Calculated properties

Si (silicon) (space group P2221) by r2SCAN → silicon 3p occupation number per atom 2.8, Si 3p-band center vs. VBM (occupied states) -3.29 eV
Cs2MnFe(CN)6 (cesium manganese ferrocyanide) (space group Fm-3m) by r2SCAN → average Cs Bader charge 0.92 e, average Mn Bader charge 1.60 e, average Fe Bader charge 1.04 e, average C Bader charge 0.81 e, average N Bader charge -1.56 e
Tl4Y3NpS8 (space group R-3m) by r2SCAN+rVV10 → heat of formation -1.67 eV/atom
Hf6GaSb2 (space group P-62m) by r2SCAN → elastic modulus c11 227 GPa, elastic modulus c12 91.4 GPa, elastic modulus c13 89.3 GPa, elastic modulus c33 171 GPa, elastic modulus c44 75.9 GPa
Sr3Cr2O8 (space group P-1) by r2SCAN+U → hole mass along an axis tilted 16° from [10−1] 4.0 m_0, hole mass along an axis tilted 27° from [101] 4.7 m_0, m_h* (2° from b) 21 m_0
LuFeO3 (space group P63cm) by r2SCAN+U shifted to the HSE06 gap → ordinary refractive index at 589 nm 2.17, refractive index n_c at 589 nm 2.23
Fe4O(PO4)2 (space group P21/c) by r2SCAN+U shifted to the HSE06 gap → lowest photon energy with direct absorption coefficient α_dir ≥ 1 μm⁻¹ 3.95 eV, computed E_onset − E_g 0.77 eV, lowest photon energy with direct absorption coefficient α_dir ≥ 10 μm⁻¹ 5.69 eV, α at 589 nm (direct transitions only) 0.00 per μm, limiting efficiency of a 0.5-micrometre-thick solar cell based on the direct absorption spectrum 0.3 %
AgMnNpS4 (space group Imma) by r2SCAN → volume 22.0 A^3/atom
La2FeGa2Ge4 (space group I4/mmm) by r2SCAN → DOS(E_F) 0.45 per eV per atom
TiPdZn2 (space group F-43m) by r2SCAN → heat of formation -0.42 eV/atom
MnGe(SO4)3 (space group R3c) by r2SCAN+U → B/G ratio 2.06, P-wave velocity V_P 5.90 km s⁻¹, transverse wave speed c_T 3.20 km s⁻¹, v_m 3.57 km s⁻¹, Debye temperature θ_D 454 K, amorphous limit of the lattice thermal conductivity 1.2 W/(m·K)
BaPtSn (space group C2/m) by r2SCAN → (ρλ)_max (worst transport axis) 57.8 ×10⁻¹⁶ Ω m²
RbKSiTe2Se (space group C2/m) by r2SCAN+rVV10 → average atomic basin volume of rubidium from Bader analysis 30.5 Å³, average atomic basin volume of potassium from Bader analysis 23.2 Å³, average atomic basin volume of silicon from Bader analysis 13.8 Å³, average atomic basin volume of tellurium from Bader analysis 51.1 Å³, average atomic basin volume of selenium from Bader analysis 46.1 Å³
Ru3GaGe2 (space group P4/mmm), 99Ru Mössbauer parameters by r2SCAN → mean IS (vs. metallic Ru) -0.63 mm/s
C15H13Cl4N3Zn (space group Imm2) by r2SCAN+rVV10 → carbon 2p occupation number per atom 2.7, C 2p-band center vs. VBM (occupied states) -5.08 eV, chlorine 3p occupation number per atom 5.7, Cl 3p-band center vs. VBM (occupied states) -1.11 eV
YCu2Sn2 (space group P4/nmm) by r2SCAN → CIE L* 80, CIELAB a* -3, b* value 1, C* value in CIELAB color space 3
LaY11 (space group P6/mmm) by r2SCAN → volume 34.0 A^3/atom
Pt2MnSi (space group Cmcm) by r2SCAN → closest Pt–Si contact distance 2.40 angstrom, closest Mn–Si contact distance 2.76 angstrom
Rb4AuHBr2 (space group P2/m) by r2SCAN+rVV10 → computed lowest direct bandgap 2.84 eV, computed band gap in the presence of spin-orbit coupling 2.73 eV
Y5Co2 (space group C2/c) by r2SCAN → DOS(E_F) 0.94 per eV per atom
V6GeSb (space group Pm-3) by r2SCAN → DOS(E_F) 1.00 per eV per atom
C2H10CdCl4N2 (space group P21/c) by r2SCAN+rVV10 → V_zz(C) 3.67 ×10²¹ V/m², η of the EFG at C 0.41
AgSbF4 (space group I41md) by HSE06 → computed lowest direct bandgap 3.92 eV, computed band gap in the presence of spin-orbit coupling 3.50 eV, computed smallest same-k valence-to-conduction gap with SOC 3.92 eV
Ba2SnSbSe5 (space group Cmc21), 121Sb Mössbauer parameters by r2SCAN+rVV10 → chemical isomer shift of antimony with respect to InSb -6.88 mm/s, Sb quadrupole coupling constant -6.65 mm/s, V_zz(Sb) 15.2 ×10²¹ V/m², η of the EFG at Sb 0.78